{"formula": "Hf(cyclo[CCHCHCHCH])Cl3 adsorbed on Si-terminated HfSi(210) (axes b < c < a)", "xc": "rev-vdW-DF2", "nearest surface Si distance from adsorbate Hf [angstrom]": 2.56, "minimum Hf-Hf bond length between adsorbate and surface [angstrom]": 3.14, "nearest surface Si distance from adsorbate C [angstrom]": 1.99, "nearest surface Hf distance from adsorbate C [angstrom]": 2.50, "nearest surface Hf distance from adsorbate H [angstrom]": 2.30, "nearest surface Hf distance from adsorbate Cl [angstrom]": 2.62}
{"formula": "GaSb (gallium antimonide)", "sg": "F-43m", "case": "glide on (111) with slip vector 1/6[11-2], glide set, n = 2×10²⁰ cm⁻³", "xc": "LDA on r²SCAN geometries", "remark": "not checked against measurements", "γ_usf with in-plane atomic positions held fixed and relaxation along the plane normal [mJ/m²]": 1128, "GSFE at full slip (normal relaxation only) [mJ/m²]": 50.0}
{"formula": "diamond-cubic germanium", "case": "As in an interstitial position, defect charge -1, concentration 1e20 cm⁻³, carrier-phonon scattering not included", "xc": "r²SCAN + T-matrix and Boltzmann transport", "remark": "this method missed its lab check on dopants that give free carriers; rough, as an atom is too loosely held to be harmonic", "lattice thermal conductivity κL at 300 K with the defect modeled as a massless force-constant perturbation [W/mK]": 29.7}
{"formula": "gas-phase reaction Hf(NHMe)4 → HfH(NHMe)3 + HN=CH2", "xc": "CCSD(T)//PBE0-D3(BJ)", "remark": "not checked against measurements", "enthalpy of reaction at 298 K [kJ mol⁻¹]": 202.1}
{"formula": "monoclinic hafnia", "sg": "P2_1/c", "case": "C substituting for O, charge +3, spin 1/2, on the O site with 3 Hf at a mean 2.08 Å, about C1 symmetry, nucleus: O with 4 Hf at 2.12 to 2.28 Å, 2.52 Å from the atom with the most spin", "xc": "DFT-HSE06", "PAW-sphere p spin population of the atom [electrons]": 0.014}
{"formula": "C2H4* dissociation to CH2CH* + H* over ε-TaN(10-11) with N termination", "xc": "rev-vdW-DF2", "length of the breaking C-H bond in the transition state [angstrom]": 1.40, "magnitude of the imaginary vibrational wavenumber at the saddle point, slab kept rigid [cm-1]": 602, "q_ads(TS), net Bader charge [e]": -0.92, "zero-point energy contribution to the forward activation barrier [eV]": -0.11}
{"formula": "SiHF(ads) → SiH(ads) + F(ads) on hexagonal MoSi2(10-11) (Si termination)", "xc": "RPBE//rev-vdW-DF2", "remark": "not checked against measurements", "energy of reaction with all species adsorbed separately [eV]": -0.16}
{"formula": "B4 zinc(II) oxide", "case": "Au substituting for Zn, charge 0, spin 1/2, about Cs symmetry, nucleus: O with 3 Zn at 1.92 Å, 2.53 Å from the atom with the most spin", "xc": "PBEsol on HSE06 geometries", "isotropic ¹⁷O HFCC [MHz]": -11.5, "oxygen-17 anisotropic hyperfine constant b, defined by A∥ = a + 2b [MHz]": -5.88, "¹⁷O quadrupole coupling constant [MHz]": 1.41, "Voronoi spin population of the atom [electrons]": 0.037}